Simulation summary

With HSE06, we obtain for Ge5Si (C2/m) a calculated max. energy gap near E_F of 0.931 eV and a calculated HOMO-LUMO energy gap ΔE_HL of 0.931 eV.

Calculations on a neutral Hg vacancy in HgO (C2/c) (supercell size: 36 atoms) with HSE06+D3(BJ) yield a calculated max. energy gap near E_F of 1.841 eV and a calculated HOMO-LUMO energy gap ΔE_HL of 1.841 eV. Experimentally, undoped HgO (montroydite, Pnma) has a band gap of 1.9 eV.